Simulation summary

When Ge₃Si₃N₈ (space group P6̄) (-1% axial strain in the [0001] direction) is calculated with DFT (PBE), the energy relative to the unstrained cell is 1.698 meV/atom and the uniaxial stress, positive in tension is -4.243 GPa.
We ran PET-MAD-S 1.6 (machine-learned potential) on Zr₃GeO₈ (space group Immm) (+2% axial strain in the [010] direction) and found that its energy relative to the unstrained cell is 5.633 meV/atom and its uniaxial stress, positive in tension is 7.465 GPa.
We ran DFT (PBEsol) on titanium monoaluminide (space group P4/nmm) and found that its lattice constant a is 2.928 Å, its lattice constant c is 7.505 Å, its density is 3.862 g/cm³, its mean distance to the nearest neighbour is 2.754 Å, its shortest distance from Ti to its first shell of neighbours is 2.754 Å and its longest distance from Ti to its first shell of neighbours is 2.928 Å. In the lab, TiAl (P4/mmm) shows a density of 3.91 g/cm³.
When SiSn (space group P6₃mc) is calculated with DFT-LDA, the lowest optical phonon at the zone centre (negative if imaginary) is 50.80 cm⁻¹.
We ran MACE-MPA-0 (machine-learned potential) on Ta₃Nb₃Zn₄ (space group Amm2) and found that its energy of formation is 0.1 eV per atom.
When BaPI (space group Cc) ((010) biaxial strain, ε = +0.8%) is calculated with DFT (PBE), the energy relative to the unstrained cell is 0.609 meV/atom and the mean in-plane stress, positive in tension is 0.330 GPa.
We ran RPBE on an ultrathin sheet of WSSe (uniaxially strained in-plane by +3%, normal to a shortest lattice vector, remaining dimensions unchanged) and found that its electron affinity is 3.7 eV.
When cassiterite (tin(IV) oxide) (+1.5% axial strain in the [100] direction) is calculated with r2SCAN meta-GGA, the energy relative to the unstrained cell is 1.071 meV/atom and the uniaxial stress, positive in tension is 2.067 GPa.